Co$_4$InP (P$\bar{6}$m2)
functional: SevenNet-0 (machine-learned potential)
minimum optical phonon frequency ω$_{min}$ at the Γ point (imaginary modes negative): -114.1 1/cm

Cu$_6$SbSn (Pmm2)
functional: LDA
remark: doubtful: it includes the strain energy of another functional's geometry
formation energy per atom: 0.07 eV per atom

W2CuMgO8 (No. 3)
functional: PBE
computed band-gap energy: 1.04 eV

PtS (P42/mmc), +1.5% biaxial strain in the (001) plane
functional: PBE
strain energy per atom: 3.996 meV atom⁻¹
mean in-plane stress (negative in compression): 2.279 GPa